Calculated properties

## Hg2Pb2S3Te [Amm2]
PET-MAD-S 1.6 (machine-learned potential) results
average volume per atom: 31 Å^3/atom

## NiPd3Sn4Zr4 [Fmm2]
PET-OMat-S (machine-learned potential) results
remark: doubtful: it includes the strain energy of another functional's geometry
ΔH_f: -0.4 eV/atom

## CuMoO4-III [P-1]
GGA-PBEsol results
remark: not the ground state; doubtful
density of states within about 0.4 eV of the Fermi energy: 0.228 states/eV per atom
spin polarisation near the Fermi level: -15.15 %
maximum spin magnetic moment on a single atom: 0.540 Bohr magnetons

## CoFe3Ni4 [P4/mmm], fixed Fe3CoPt4 cell
GGA-PBEsol results
density of states within about 0.2 eV of the Fermi energy: 1.020 states/eV per atom
spin polarisation near the Fermi level: -64.08 %
maximum spin magnetic moment on a single atom: 2.883 Bohr magnetons

## Cu4Ti3 [I4/mmm], (001) plane strained biaxially by -1.2%
LDA results
calculated E_gap: 0.0 eV

## Ca2FeP2Ru3Si2 [Ima2]
GGA-PBEsol results
density of states within about 0.4 eV of the Fermi energy: 0.532 states/eV per atom
energy difference ΔE with respect to the C2 ordered configuration: -3.748 meV per atom

## As3In4N [P3m1], uniaxially strained by +2% along [0001]
r2SCAN+rVV10 results
density of states within about 0.2 eV of the Fermi energy: 0.090 states/eV per atom
E(ε) − E(0): 3.442 meV per atom
uniaxial normal stress (compression negative): 2.207 GPa

## L21 Co2FeGa
GGA-PBEsol results
compression modulus: 216 GPa

## Na4GaCl5 [C2/m], -2% biaxial strain in the (001) plane
HSE results
longest Cl–X distance (X = first-shell neighbor): 2.977 Å
out-of-plane strain ε_⊥ for the (001) orientation: 1.561 %

## C6H8O4 [P1]
r2SCAN+D3(BJ) results
remark: doubtful
orientationally averaged effective hole mass (harmonic average): 4.975 m₀

## Cd4S4SeZn [R3m]
SevenNet-0 (machine-learned potential) results
ΔH_f: -0.7 eV/atom

## ordered Sn0.25Ge0.75P [C2/m]
PET-OMAD-S+D3(BJ) (machine-learned potential) results
average volume per atom: 21 Å^3/atom

## Rh2CoGe [I4/mmm]
HSE results
magnetization M: 0.6 μ_B/atom

## B2C2La3N2 [C2/m], under biaxial strain of +1% in the (100) plane, other dimensions fixed
rMS-RPBEl results
density of states within about 0.2 eV of the Fermi energy: 0.227 states/eV per atom

## CrMn2Pd [Fm-3m]
HSE results
remark: doubtful
calculated E_gap: 0.0 eV

## CaO8Pd4 [R-3m], (0001) plane strained biaxially by +1.5%
MACE-MPA-0 (machine-learned potential) results
E(ε) − E(0): 4.934 meV per atom
mean in-plane stress σ_∥ (positive = tensile): 3.654 GPa